Relaxed structures from a DFT study of these cases:
- bis(ethylcyclopentadienyl)ruthenium adsorbed on a full inhibitor layer of 1,2-ethanedithiol (bound by ethanedithiol + NH2* → C2H5S2* + NH3; 3.4 per nm²) on amorphous Si3N4 with 4.3 NH2 and 4.3 NH per nm²
- the reaction [C2H4S2]H* + Ru(EtCp)2 → [C2H4S2]Ru(EtCp)* + EtCpH (Ru(EtCp)2 = bis(ethylcyclopentadienyl)ruthenium) at a full inhibitor layer of 1,2-ethanedithiol (bound by ethanedithiol + NH2* → C2H5S2* + NH3; 3.4 per nm²) on amorphous Si3N4 with 4.3 NH2 and 4.3 NH per nm²
- the reaction N-H* + Ru(EtCp)2 → N-Ru(EtCp)* + EtCpH (Ru(EtCp)2 = bis(ethylcyclopentadienyl)ruthenium) at a full inhibitor layer of 1,2-ethanedithiol (bound by ethanedithiol + NH2* → C2H5S2* + NH3; 3.4 per nm²) on amorphous Si3N4 with 4.3 NH2 and 4.3 NH per nm²
- bis(ethylcyclopentadienyl)ruthenium adsorbed on a full inhibitor layer of 1,2-ethanedithiol (bound by ethanedithiol + NH2* → C2H5S2* + NH3; 3.4 per nm²), less one molecule per cell, on amorphous Si3N4 with 4.3 NH2 and 4.3 NH per nm²
- the reaction [C2H4S2]H* + Ru(EtCp)2 → [C2H4S2]Ru(EtCp)* + EtCpH (Ru(EtCp)2 = bis(ethylcyclopentadienyl)ruthenium) at a full inhibitor layer of 1,2-ethanedithiol (bound by ethanedithiol + NH2* → C2H5S2* + NH3; 3.4 per nm²), less one molecule per cell, on amorphous Si3N4 with 4.3 NH2 and 4.3 NH per nm²
- the reaction N-H* + Ru(EtCp)2 → N-Ru(EtCp)* + EtCpH (Ru(EtCp)2 = bis(ethylcyclopentadienyl)ruthenium) at a full inhibitor layer of 1,2-ethanedithiol (bound by ethanedithiol + NH2* → C2H5S2* + NH3; 3.4 per nm²), less one molecule per cell, on amorphous Si3N4 with 4.3 NH2 and 4.3 NH per nm²

They can include metastable forms and reference structures, such as a clean host or a free molecule. Learned potentials proposed many of the starting structures, and made any amorphous part.

A slab (C22H58N42RuS8Si31), relaxed in r2SCAN+rVV10 with the first 39 atoms held:
162
Lattice="10.7284 0 0 0.5929 10.8538 0 0 0 32.5" pbc="T T F"
H 2.188 4.547 6
H 5.754 2.33 6.18
H 10.494 4.261 6.169
H 3.997 7.335 6.398
H 6.981 8.052 6.418
H 3.483 2.948 6.589
H 6.258 10.457 6.727
H 5.228 4.859 6.786
Si 1.007 4.577 6.898
H 1.956 8.568 7.009
H 10.335 1.802 7.179
N 3.734 6.919 7.282
Si 5.192 1.868 7.478
N 3.711 2.662 7.536
N 8.811 6.255 7.483
H 2.967 10.382 7.474
N 5.474 0.144 7.553
H 8.732 0.884 7.606
H 11.187 8.916 7.608
N 0.959 6.191 7.706
Si 7.428 7.49 7.714
N 8.138 0.096 7.828
Si 4.791 5.75 7.882
Si 2.231 7.385 7.867
N 10.335 8.554 8.019
N 1.193 3.546 8.275
Si 10.277 6.88 8.401
N 3.258 10.443 8.433
Si 10.619 2.415 8.501
N 6.178 6.616 8.522
Si 6.697 0.455 8.707
N 6.376 2.136 8.839
Si 2.889 3.427 8.774
Si 9.291 9.658 8.783
Si 8.696 4.95 8.914
N 7.897 8.588 8.904
N 9.094 3.269 8.985
N 3.942 4.813 9.137
N 2.371 7.853 9.543
Si 2.255 0.796 9.614
N 0.537 1.148 9.573
Si 3.481 9.261 9.638
Si 7.489 3.032 9.846
N 9.796 5.957 9.775
N 7.274 4.742 9.894
N 3.081 2.261 9.993
N 4.983 8.654 10.046
Si 6.646 8.913 10.045
Si 6.425 6.203 10.219
N 7.106 10.528 10.347
N 9.647 10.53 10.318
Si 3.934 5.09 10.821
N 3.405 10.563 10.809
Si 10.523 0.28 10.916
Si 1.969 7.068 11.097
N 7.038 7.588 11.103
N 5.008 6.287 11.233
N 2.313 5.342 11.277
Si 10.035 5.762 11.435
N 7.762 2.468 11.483
Si 8.428 10.315 11.511
Si 3.668 2.449 11.607
N 4.66 3.79 11.609
Si 4.707 7.936 11.644
N 0.954 9.697 11.627
N 11.101 7.078 11.679
N 10.525 4.114 11.776
N 3.032 7.988 12.147
N 4.74 1.248 12.199
N 10.492 1.375 12.299
Si 9.426 2.79 12.292
Si 1.433 4.254 12.339
Si 4.362 10.695 12.251
Si 10.631 8.56 12.409
N 8.951 8.84 12.356
H 5.021 4.062 12.521
N 8.75 6.026 12.527
Si 6.446 1.726 12.555
N 2.235 2.717 12.569
Si 7.903 7.485 12.569
N 5.259 9.269 12.651
Si 2.124 9.348 12.848
N 7.393 0.357 12.901
H 8.591 5.259 13.181
Si 1.294 1.419 13.259
N 2.931 10.819 13.324
H 5.257 9.095 13.654
H 7.936 10.667 13.754
N 9.028 3.344 13.861
N 0.855 8.744 13.867
H 3.461 6.142 14.214
S 6.129 2.921 14.349
S 1.249 5.197 14.256
H 8.38 2.825 14.44
H 9.862 3.526 14.413
S 6.778 7.454 14.413
H 3.505 4.386 14.509
H 1.025 7.99 14.527
H 3.899 1.993 14.611
H 9.269 0.709 14.711
H 5.477 0.011 14.785
H 7.548 5.182 14.847
C 2.998 5.32 14.766
C 4.796 2.016 15.227
H 9.628 6.598 15.221
S 1.025 1.998 15.307
C 7.518 6.105 15.421
H 9.784 9.143 15.405
C 5.218 0.625 15.65
H 1.246 10.465 15.598
H 3.59 10.69 15.663
C 9.465 0.577 15.775
C 0.228 0.518 16.03
C 8.874 6.458 15.998
H 4.584 2.635 16.101
H 6.796 5.972 16.229
H 6.103 0.657 16.287
H 9.006 1.411 16.31
H 10.213 4.483 16.277
C 3.092 5.554 16.261
S 9.192 9.93 16.321
H 4.143 5.672 16.54
H 8.804 7.369 16.588
S 4.534 10.628 16.623
H 2.688 4.707 16.819
S 2.268 7.076 16.839
H 1.042 6.536 17.034
H 0.462 0.537 17.095
S 9.479 5.185 17.161
H 5.075 7.954 17.464
C 5.618 7.432 18.239
H 7.617 8.435 18.175
C 6.976 7.684 18.613
H 2.782 9.37 18.622
H 4.109 6.007 19.081
C 5.112 6.405 19.096
H 9.823 7.981 19.081
H 1.113 9.564 19.171
C 2.156 9.75 19.431
H 2.302 10.832 19.492
C 7.32 6.817 19.703
H 4.713 10.84 19.778
H 9.143 5.785 20.032
C 6.159 6.031 19.995
C 9.572 7.886 20.14
Ru 5.675 8.13 20.299
C 8.65 6.699 20.383
H 9.097 8.818 20.455
C 4.902 10.155 20.59
H 10.506 7.772 20.691
H 2.272 8.007 20.693
C 2.519 9.072 20.745
H 6.093 5.28 20.769
C 3.96 9.22 21.128
H 7.037 10.581 21.114
C 6.137 10.012 21.294
H 8.485 6.563 21.455
H 1.9 9.489 21.551
C 4.631 8.498 22.168
C 5.97 8.989 22.275
H 4.191 7.72 22.774
H 6.72 8.646 22.971

A slab (C22H58N42RuS8Si31), relaxed in r2SCAN+rVV10 with the first 39 atoms held:
162
Lattice="10.7284 0 0 0.5929 10.8538 0 0 0 32.5" pbc="T T F"
H 2.188 4.547 6
H 5.754 2.33 6.18
H 10.494 4.261 6.169
H 3.997 7.335 6.398
H 6.981 8.052 6.418
H 3.483 2.948 6.589
H 6.258 10.457 6.727
H 5.228 4.859 6.786
Si 1.007 4.577 6.898
H 1.956 8.568 7.009
H 10.335 1.802 7.179
N 3.734 6.919 7.282
Si 5.192 1.868 7.478
N 3.711 2.662 7.536
N 8.811 6.255 7.483
H 2.967 10.382 7.474
N 5.474 0.144 7.553
H 8.732 0.884 7.606
H 11.187 8.916 7.608
N 0.959 6.191 7.706
Si 7.428 7.49 7.714
N 8.138 0.096 7.828
Si 4.791 5.75 7.882
Si 2.231 7.385 7.867
N 10.335 8.554 8.019
N 1.193 3.546 8.275
Si 10.277 6.88 8.401
N 3.258 10.443 8.433
Si 10.619 2.415 8.501
N 6.178 6.616 8.522
Si 6.697 0.455 8.707
N 6.376 2.136 8.839
Si 2.889 3.427 8.774
Si 9.291 9.658 8.783
Si 8.696 4.95 8.914
N 7.897 8.588 8.904
N 9.094 3.269 8.985
N 3.942 4.813 9.137
N 2.371 7.853 9.543
Si 2.256 0.798 9.612
N 0.539 1.15 9.57
Si 3.48 9.26 9.636
N 9.798 5.956 9.777
Si 7.488 3.032 9.85
N 7.274 4.743 9.894
N 3.079 2.264 9.996
N 4.982 8.652 10.041
Si 6.644 8.914 10.042
Si 6.425 6.203 10.219
N 7.104 10.528 10.344
N 9.645 10.541 10.311
Si 3.936 5.088 10.822
N 3.406 10.563 10.806
Si 10.522 0.286 10.911
Si 1.973 7.067 11.099
N 7.033 7.591 11.102
N 5.009 6.285 11.233
N 2.318 5.341 11.286
Si 10.038 5.763 11.437
N 7.756 2.473 11.49
Si 8.43 10.319 11.503
Si 3.668 2.449 11.611
N 4.664 3.788 11.611
Si 4.712 7.936 11.64
N 0.956 9.696 11.606
N 11.107 7.076 11.688
N 10.531 4.121 11.797
N 3.035 7.993 12.141
N 4.743 1.245 12.19
Si 4.365 10.695 12.243
N 10.49 1.377 12.297
Si 9.424 2.794 12.305
N 8.956 8.842 12.335
Si 1.441 4.259 12.359
Si 10.633 8.566 12.402
H 5.035 4.056 12.52
N 8.749 6.03 12.523
Si 6.446 1.721 12.564
N 2.24 2.721 12.581
Si 7.91 7.492 12.561
N 5.258 9.27 12.647
Si 2.122 9.357 12.831
N 7.398 0.353 12.896
H 8.584 5.265 13.177
Si 1.289 1.42 13.26
N 2.932 10.822 13.314
H 5.253 9.093 13.651
H 7.961 10.665 13.752
N 9.005 3.348 13.865
N 0.85 8.777 13.856
H 3.644 4.853 14.225
S 1.244 5.209 14.283
S 6.098 2.844 14.406
H 9.815 3.595 14.427
S 6.81 7.499 14.41
H 8.364 2.829 14.452
H 3.883 1.867 14.598
H 0.984 8.064 14.568
H 9.247 0.686 14.732
H 3.402 7.25 14.664
H 6.123 10.765 14.689
H 7.567 5.218 14.821
C 2.937 5.178 14.992
C 4.769 1.867 15.228
S 1.017 1.994 15.302
C 7.51 6.129 15.413
H 9.625 6.641 15.36
C 3.346 6.548 15.497
H 9.744 9.133 15.507
H 3.596 10.507 15.455
C 5.217 0.463 15.576
H 1.228 10.471 15.635
C 9.446 0.585 15.799
H 2.949 4.442 15.8
C 0.209 0.532 16.049
H 4.331 6.483 15.963
H 4.531 2.428 16.136
C 8.83 6.45 16.084
H 6.749 5.965 16.176
H 6.072 0.472 16.252
H 8.993 1.437 16.311
H 10.32 4.602 16.335
S 9.177 9.958 16.403
S 4.52 10.35 16.428
H 5.243 4.429 16.582
S 2.144 7.153 16.736
H 8.729 7.326 16.724
H 2.829 8.271 17.042
H 0.442 0.58 17.114
S 9.368 5.072 17.162
H 1.573 3.938 17.448
C 5.414 4.444 17.648
H 2.64 1.506 17.975
H 6.301 2.422 18.042
H 4.712 6.487 18.251
C 5.975 3.381 18.418
C 1.919 3.587 18.407
C 5.154 5.541 18.528
C 2.468 2.299 18.688
Ru 3.963 3.823 19.142
C 1.897 4.333 19.622
H 1.536 5.345 19.728
C 6.052 3.822 19.773
C 5.55 5.161 19.851
C 2.78 2.255 20.082
H 4.801 7.884 20.201
H 3.215 1.414 20.601
H 6.438 3.249 20.603
C 2.427 3.514 20.67
H 3.519 6.8 20.739
C 4.516 7.174 20.98
C 5.514 6.025 21.072
H 6.518 6.43 21.247
H 5.287 5.4 21.941
H 4.464 7.722 21.922
C 2.516 3.892 22.116
H 2.741 4.96 22.186
H 4.528 3.159 22.435
H 1.528 3.762 22.575
C 3.545 3.09 22.903
H 3.273 2.034 22.95
H 3.623 3.456 23.928

A slab (C22H58N42RuS8Si31), relaxed in r2SCAN+rVV10 with the first 39 atoms held:
162
Lattice="10.7284 0 0 0.5929 10.8538 0 0 0 32.5" pbc="T T F"
H 2.188 4.547 6
H 5.754 2.33 6.18
H 10.494 4.261 6.169
H 3.997 7.335 6.398
H 6.981 8.052 6.418
H 3.483 2.948 6.589
H 6.258 10.457 6.727
H 5.228 4.859 6.786
Si 1.007 4.577 6.898
H 1.956 8.568 7.009
H 10.335 1.802 7.179
N 3.734 6.919 7.282
Si 5.192 1.868 7.478
N 3.711 2.662 7.536
N 8.811 6.255 7.483
H 2.967 10.382 7.474
N 5.474 0.144 7.553
H 8.732 0.884 7.606
H 11.187 8.916 7.608
N 0.959 6.191 7.706
Si 7.428 7.49 7.714
N 8.138 0.096 7.828
Si 4.791 5.75 7.882
Si 2.231 7.385 7.867
N 10.335 8.554 8.019
N 1.193 3.546 8.275
Si 10.277 6.88 8.401
N 3.258 10.443 8.433
Si 10.619 2.415 8.501
N 6.178 6.616 8.522
Si 6.697 0.455 8.707
N 6.376 2.136 8.839
Si 2.889 3.427 8.774
Si 9.291 9.658 8.783
Si 8.696 4.95 8.914
N 7.897 8.588 8.904
N 9.094 3.269 8.985
N 3.942 4.813 9.137
N 2.371 7.853 9.543
Si 2.255 0.797 9.613
N 0.537 1.15 9.573
Si 3.48 9.26 9.637
Si 7.489 3.032 9.85
N 9.795 5.957 9.775
N 7.274 4.742 9.895
N 3.082 2.261 9.993
N 4.982 8.653 10.044
Si 6.645 8.914 10.043
Si 6.425 6.202 10.218
N 7.105 10.528 10.346
N 9.646 10.533 10.317
Si 3.935 5.089 10.821
N 3.403 10.563 10.808
Si 10.522 0.285 10.917
Si 1.971 7.066 11.096
N 7.036 7.589 11.101
N 5.008 6.286 11.232
N 2.315 5.341 11.278
Si 10.035 5.762 11.434
N 7.758 2.471 11.489
Si 8.428 10.315 11.509
Si 3.668 2.449 11.607
N 4.662 3.789 11.613
Si 4.708 7.936 11.643
N 0.953 9.7 11.625
N 11.103 7.077 11.675
N 10.524 4.115 11.78
N 3.033 7.988 12.145
N 4.74 1.247 12.197
Si 4.362 10.694 12.248
N 10.49 1.377 12.302
Si 9.426 2.794 12.302
Si 1.433 4.255 12.342
Si 10.633 8.559 12.402
N 8.953 8.839 12.351
H 5.016 4.063 12.527
N 8.75 6.028 12.527
Si 6.445 1.722 12.559
N 2.237 2.718 12.568
Si 7.903 7.487 12.564
N 5.258 9.27 12.649
Si 2.124 9.348 12.843
N 7.392 0.352 12.9
H 8.584 5.258 13.174
Si 1.295 1.422 13.262
N 2.931 10.818 13.322
H 5.25 9.096 13.653
H 7.956 10.669 13.759
N 9.019 3.352 13.866
N 0.857 8.738 13.862
S 1.234 5.189 14.261
H 3.456 6.119 14.258
H 8.366 2.837 14.444
S 6.116 2.884 14.378
H 9.831 3.569 14.44
S 6.774 7.468 14.406
H 1.03 7.973 14.509
H 3.896 1.925 14.606
H 3.481 4.363 14.556
H 9.313 0.712 14.651
H 7.502 5.182 14.823
C 2.973 5.301 14.8
H 6.114 10.823 14.811
C 4.781 1.958 15.237
H 9.6 6.543 15.175
S 1.032 2.005 15.303
H 9.831 9.138 15.306
C 7.492 6.103 15.401
H 1.272 10.468 15.603
H 3.596 10.612 15.581
C 5.212 0.571 15.667
C 9.479 0.567 15.718
C 0.234 0.521 16.015
C 8.859 6.422 15.968
H 4.544 2.574 16.108
H 8.999 1.392 16.248
H 6.771 5.98 16.212
S 9.204 9.908 16.214
H 6.07 0.617 16.34
C 3.033 5.536 16.298
H 4.078 5.633 16.601
H 8.832 7.329 16.57
S 4.504 10.531 16.576
H 2.593 4.7 16.844
S 2.209 7.072 16.843
S 9.498 5.064 17.008
H 0.99 6.526 17.049
H 0.437 0.551 17.087
H 4.865 7.647 17.403
H 7.075 9.079 17.797
H 8.668 5.297 18.045
C 5.658 7.382 18.085
C 6.834 8.16 18.307
C 5.722 6.234 18.933
H 4.989 5.444 18.999
H 9.729 7.655 18.964
C 7.641 7.503 19.293
H 8.831 10.013 19.251
H 2.198 8.427 19.597
C 6.942 6.309 19.676
C 9.007 7.91 19.752
H 3.992 10.384 19.803
H 2.925 6.063 19.982
C 9.145 9.39 20.09
Ru 5.694 8.039 20.155
H 1.203 6.276 20.311
H 10.182 9.64 20.321
H 7.291 5.589 20.401
C 2.206 6.548 20.643
H 9.28 7.304 20.621
C 2.392 8.059 20.608
C 4.382 9.729 20.568
C 3.746 8.535 21.033
H 8.523 9.643 20.95
H 6.296 10.723 21.163
H 1.645 8.53 21.259
C 5.604 9.905 21.283
H 2.345 6.15 21.65
C 4.595 7.972 22.04
C 5.737 8.816 22.195
H 4.398 7.074 22.604
H 6.546 8.667 22.893

A slab (C8H40N42S8Si31), relaxed in r2SCAN+rVV10 with the first 39 atoms held:
129
Lattice="10.7284 0 0 0.5929 10.8538 0 0 0 25" pbc="T T F"
H 2.188 4.547 6
H 5.754 2.33 6.18
H 10.494 4.261 6.169
H 3.997 7.335 6.398
H 6.981 8.052 6.418
H 3.483 2.948 6.589
H 6.258 10.457 6.727
H 5.228 4.859 6.786
Si 1.007 4.577 6.898
H 1.956 8.568 7.009
H 10.335 1.802 7.179
N 3.734 6.919 7.282
Si 5.192 1.868 7.478
N 3.711 2.662 7.536
N 8.811 6.255 7.483
H 2.967 10.382 7.474
N 5.474 0.144 7.553
H 8.732 0.884 7.606
H 11.187 8.916 7.608
N 0.959 6.191 7.706
Si 7.428 7.49 7.714
N 8.138 0.096 7.828
Si 4.791 5.75 7.882
Si 2.231 7.385 7.867
N 10.335 8.554 8.019
N 1.193 3.546 8.275
Si 10.277 6.88 8.401
N 3.258 10.443 8.433
Si 10.619 2.415 8.501
N 6.178 6.616 8.522
Si 6.697 0.455 8.707
N 6.376 2.136 8.839
Si 2.889 3.427 8.774
Si 9.291 9.658 8.783
Si 8.696 4.95 8.914
N 7.897 8.588 8.904
N 9.094 3.269 8.985
N 3.942 4.813 9.137
N 2.371 7.853 9.543
Si 2.254 0.797 9.613
N 0.537 1.149 9.572
Si 3.48 9.261 9.637
Si 7.489 3.032 9.85
N 9.797 5.956 9.776
N 7.274 4.742 9.895
N 3.082 2.261 9.993
N 4.982 8.655 10.044
Si 6.645 8.914 10.042
Si 6.424 6.202 10.218
N 7.105 10.528 10.346
N 9.646 10.533 10.316
Si 3.935 5.089 10.822
N 3.404 10.563 10.807
Si 10.521 0.285 10.916
Si 1.97 7.067 11.097
N 7.038 7.588 11.098
N 5.008 6.287 11.232
N 2.315 5.342 11.28
Si 10.037 5.762 11.437
N 7.758 2.473 11.489
Si 8.428 10.316 11.508
Si 3.667 2.449 11.608
N 4.661 3.789 11.612
Si 4.706 7.937 11.642
N 0.953 9.7 11.622
N 11.102 7.078 11.677
N 10.528 4.118 11.791
N 3.032 7.99 12.144
N 4.741 1.246 12.192
Si 4.362 10.695 12.247
N 10.49 1.377 12.302
Si 9.427 2.793 12.305
Si 1.438 4.258 12.352
Si 10.633 8.561 12.404
N 8.952 8.84 12.35
H 5.015 4.063 12.526
N 8.751 6.028 12.529
Si 6.444 1.723 12.558
N 2.238 2.718 12.573
Si 7.905 7.486 12.559
N 5.258 9.269 12.648
Si 2.123 9.351 12.842
N 7.393 0.354 12.898
H 8.581 5.255 13.173
Si 1.295 1.42 13.266
N 2.933 10.817 13.321
H 5.242 9.097 13.652
H 7.954 10.669 13.755
N 9.014 3.347 13.87
N 0.855 8.745 13.861
H 3.472 6.161 14.16
S 1.267 5.192 14.278
H 8.358 2.828 14.44
S 6.104 2.881 14.379
H 9.826 3.549 14.449
S 6.768 7.47 14.398
H 3.539 4.418 14.528
H 1.034 7.985 14.512
H 3.891 1.902 14.607
H 9.273 0.694 14.687
H 7.493 5.187 14.842
C 3.025 5.358 14.753
H 6.128 10.815 14.755
C 4.78 1.93 15.233
H 9.58 6.579 15.151
S 1.021 1.994 15.308
C 7.487 6.115 15.408
H 9.794 9.128 15.397
C 5.235 0.541 15.629
H 1.244 10.457 15.596
H 3.639 10.511 15.582
C 9.459 0.565 15.753
C 0.221 0.509 16.021
C 8.861 6.439 15.96
H 4.544 2.526 16.116
C 3.147 5.652 16.238
H 6.766 5.998 16.22
H 6.106 0.586 16.283
H 8.996 1.401 16.28
S 9.183 9.918 16.297
H 4.204 5.766 16.49
H 8.841 7.342 16.568
S 4.572 10.456 16.553
H 2.739 4.837 16.836
S 2.356 7.207 16.773
S 9.552 5.08 16.965
H 1.126 6.691 16.968
H 0.443 0.53 17.089
H 8.77 5.284 18.04

A slab (C8H40N42S8Si31), relaxed in r2SCAN+rVV10 with the first 39 atoms held:
129
Lattice="10.7284 0 0 0.5929 10.8538 0 0 0 25" pbc="T T F"
H 2.188 4.547 6
H 5.754 2.33 6.18
H 10.494 4.261 6.169
H 3.997 7.335 6.398
H 6.981 8.052 6.418
H 3.483 2.948 6.589
H 6.258 10.457 6.727
H 5.228 4.859 6.786
Si 1.007 4.577 6.898
H 1.956 8.568 7.009
H 10.335 1.802 7.179
N 3.734 6.919 7.282
Si 5.192 1.868 7.478
N 3.711 2.662 7.536
N 8.811 6.255 7.483
H 2.967 10.382 7.474
N 5.474 0.144 7.553
H 8.732 0.884 7.606
H 11.187 8.916 7.608
N 0.959 6.191 7.706
Si 7.428 7.49 7.714
N 8.138 0.096 7.828
Si 4.791 5.75 7.882
Si 2.231 7.385 7.867
N 10.335 8.554 8.019
N 1.193 3.546 8.275
Si 10.277 6.88 8.401
N 3.258 10.443 8.433
Si 10.619 2.415 8.501
N 6.178 6.616 8.522
Si 6.697 0.455 8.707
N 6.376 2.136 8.839
Si 2.889 3.427 8.774
Si 9.291 9.658 8.783
Si 8.696 4.95 8.914
N 7.897 8.588 8.904
N 9.094 3.269 8.985
N 3.942 4.813 9.137
N 2.371 7.853 9.543
Si 2.255 0.796 9.613
N 0.537 1.152 9.575
Si 3.476 9.259 9.638
N 9.793 5.965 9.777
Si 7.488 3.033 9.855
N 7.277 4.748 9.9
N 3.073 2.266 10.001
N 4.976 8.634 9.985
Si 6.622 8.934 10.011
Si 6.415 6.205 10.22
N 7.106 10.535 10.337
N 9.655 10.535 10.305
Si 3.936 5.077 10.825
N 3.397 10.564 10.807
Si 10.527 0.283 10.916
Si 2.003 7.07 11.104
N 6.952 7.641 11.144
N 5.006 6.274 11.229
N 2.323 5.339 11.293
Si 10.046 5.762 11.432
N 7.756 2.467 11.494
Si 8.437 10.296 11.483
Si 3.651 2.446 11.621
N 4.655 3.779 11.626
Si 4.78 7.945 11.632
N 0.96 9.697 11.626
N 0.403 7.06 11.696
N 10.528 4.122 11.793
N 3.079 8.014 12.127
N 4.722 1.241 12.204
N 10.47 1.372 12.305
Si 9.423 2.799 12.311
N 8.98 8.823 12.302
Si 4.329 10.697 12.265
Si 1.438 4.262 12.367
Si 10.654 8.551 12.398
H 4.998 4.055 12.544
N 8.736 6.031 12.497
Si 6.426 1.718 12.554
N 2.219 2.716 12.592
Si 7.913 7.498 12.558
N 5.219 9.29 12.662
Si 2.136 9.335 12.844
N 7.282 0.268 12.864
H 6.166 9.532 12.928
H 8.543 5.267 13.144
Si 1.271 1.409 13.273
N 2.904 10.821 13.326
H 8.139 10.786 13.779
N 9.023 3.347 13.878
N 0.873 8.716 13.862
S 1.225 5.185 14.307
S 6.147 2.849 14.376
H 9.826 3.68 14.406
S 6.822 7.547 14.404
H 1.017 7.898 14.444
H 8.422 2.812 14.493
H 3.619 5.505 14.625
H 3.965 1.814 14.654
H 6.153 10.697 14.81
H 9.263 0.356 15.029
H 3.09 3.858 15.052
C 2.846 4.916 15.124
H 7.61 5.363 15.073
S 0.989 1.941 15.332
C 4.871 1.859 15.256
H 8.905 6.559 15.252
C 7.841 6.376 15.403
H 1.434 10.39 15.54
H 3.745 10.431 15.643
C 5.325 0.473 15.668
C 9.621 0.266 16.058
C 0.405 0.379 16.078
H 4.66 2.464 16.138
H 6.212 0.532 16.301
H 9.913 10.141 16.441
H 9.443 2.554 16.65
C 2.69 5.34 16.576
H 2.551 6.421 16.648
S 4.64 10.481 16.65
C 7.463 6.549 16.861
H 1.819 4.865 17.029
H 6.382 6.541 16.993
H 0.786 0.387 17.1
S 8.79 1.478 17.13
H 7.841 7.491 17.262
H 7.376 4.255 17.436
S 4.154 4.969 17.595
H 3.831 3.695 17.872
S 8.184 5.232 17.885

A slab (C22H58N42RuS8Si31), relaxed in r2SCAN+rVV10 with the first 39 atoms held:
162
Lattice="10.7284 0 0 0.5929 10.8538 0 0 0 32.5" pbc="T T F"
H 2.188 4.547 6
H 5.754 2.33 6.18
H 10.494 4.261 6.169
H 3.997 7.335 6.398
H 6.981 8.052 6.418
H 3.483 2.948 6.589
H 6.258 10.457 6.727
H 5.228 4.859 6.786
Si 1.007 4.577 6.898
H 1.956 8.568 7.009
H 10.335 1.802 7.179
N 3.734 6.919 7.282
Si 5.192 1.868 7.478
N 3.711 2.662 7.536
N 8.811 6.255 7.483
H 2.967 10.382 7.474
N 5.474 0.144 7.553
H 8.732 0.884 7.606
H 11.187 8.916 7.608
N 0.959 6.191 7.706
Si 7.428 7.49 7.714
N 8.138 0.096 7.828
Si 4.791 5.75 7.882
Si 2.231 7.385 7.867
N 10.335 8.554 8.019
N 1.193 3.546 8.275
Si 10.277 6.88 8.401
N 3.258 10.443 8.433
Si 10.619 2.415 8.501
N 6.178 6.616 8.522
Si 6.697 0.455 8.707
N 6.376 2.136 8.839
Si 2.889 3.427 8.774
Si 9.291 9.658 8.783
Si 8.696 4.95 8.914
N 7.897 8.588 8.904
N 9.094 3.269 8.985
N 3.942 4.813 9.137
N 2.371 7.853 9.543
Si 2.241 0.795 9.604
N 0.522 1.141 9.575
Si 3.47 9.258 9.635
Si 7.485 3.037 9.846
N 9.798 5.973 9.793
N 7.275 4.75 9.897
N 3.063 2.264 9.992
N 4.973 8.637 9.99
Si 6.621 8.93 10.009
Si 6.415 6.21 10.22
N 7.109 10.53 10.342
N 9.649 10.5 10.313
Si 3.924 5.099 10.819
N 3.372 10.56 10.793
Si 10.52 0.248 10.919
Si 1.989 7.092 11.124
N 6.98 7.637 11.131
N 2.302 5.353 11.247
N 5.007 6.286 11.232
N 7.744 2.472 11.485
Si 10.055 5.773 11.458
Si 8.438 10.259 11.494
Si 3.642 2.449 11.606
N 4.63 3.798 11.641
Si 4.757 7.956 11.639
N 0.941 9.674 11.663
N 10.549 4.135 11.826
N 0.408 7.057 11.79
N 4.721 1.237 12.139
N 3.072 8.037 12.137
Si 4.309 10.707 12.233
N 10.44 1.367 12.286
Si 9.423 2.813 12.297
Si 1.475 4.277 12.377
N 8.972 8.812 12.376
Si 6.416 1.694 12.494
N 8.724 6.015 12.514
Si 10.659 8.547 12.538
N 2.213 2.704 12.574
H 4.919 4.082 12.573
Si 7.905 7.479 12.563
N 5.218 9.315 12.65
N 7.246 0.242 12.856
Si 2.122 9.356 12.901
H 6.173 9.586 12.86
H 8.541 5.228 13.141
Si 1.245 1.407 13.226
N 2.315 0.004 13.299
N 8.976 3.387 13.844
H 8.189 10.845 13.768
N 0.9 8.755 13.974
S 1.583 5.274 14.289
S 6.05 2.707 14.385
H 8.253 2.943 14.396
H 9.772 3.643 14.422
S 6.693 7.513 14.36
H 5.02 0.503 14.616
H 4.125 8.652 14.685
H 3.096 3.444 14.804
H 9.594 0.65 15.03
H 6.624 5.201 15.009
H 3.856 5.008 15.079
H 8.273 5.823 15.128
S 0.835 2.022 15.23
C 2.933 4.437 15.222
H 9.792 7.552 15.199
C 5.282 1.308 15.303
C 7.229 6.049 15.325
C 3.615 8.721 15.635
H 4.364 1.684 15.755
H 2.612 0.039 15.862
H 7.193 0.511 15.889
C 10.236 0.953 15.863
Ru 1.462 8.524 15.905
C 10.298 7.46 16.154
H 10.699 0.048 16.263
H 3.545 6.591 16.303
C 3.168 9.894 16.268
C 6.264 0.843 16.357
H 8.786 2.451 16.458
C 3.283 7.616 16.497
H 6.117 9.445 16.506
H 0.453 5.511 16.596
H 9.471 5.509 16.638
C 2.554 4.345 16.693
H 1.66 3.74 16.819
C 7.001 6.349 16.795
C 9.401 1.674 16.913
C 10.337 6.136 16.879
H 6.514 1.671 17.022
H 5.985 6.711 16.972
H 9.857 9.469 16.979
H 2.35 5.317 17.132
C 10.289 8.484 17.13
H 7.695 7.112 17.155
H 6.318 4.129 17.311
H 8.736 0.941 17.375
C 2.571 9.553 17.525
S 6.238 10.393 17.455
S 3.828 3.553 17.733
C 2.673 8.135 17.682
S 7.292 4.891 17.851
H 1.658 0.71 18.051
S 10.35 2.493 18.246
H 4.359 4.674 18.246
H 9.576 3.593 18.267
C 10.348 6.519 18.317
H 2.321 7.553 18.521
C 10.317 7.857 18.469
C 2.121 10.581 18.512
H 1.057 10.481 18.733
H 10.422 5.807 19.132
H 9.566 10.526 19.184
H 8.301 9.386 19.629
H 3.985 10.69 19.612
C 10.307 8.566 19.788
C 2.924 10.534 19.811
C 9.31 9.719 19.874
H 0.582 8.944 20.015
H 2.815 9.568 20.31
H 1.99 0.458 20.497
H 10.084 7.829 20.563
H 9.3 10.146 20.878
